oxygen interstitial (O_i) in the vicinity of the monolayer MoS2/a-HfO2 interface, 0.4 Å into the monolayer MoS2 from interface 1, bonded to 3 Hf at charge +1, bonded to 3 Hf at charge -2
functional: TASK
remark: one site in one model; shallow levels aren't counted; includes a wider rearrangement of the stack; the defect moves or rebonds away from this site; its depth differs with its charge
stable charge state with the Fermi level at the VBM of monolayer MoS2: 0.00 e
energetically favored charge state for a Fermi energy at the bottom of the conduction band of single-layer MoS2: -2 e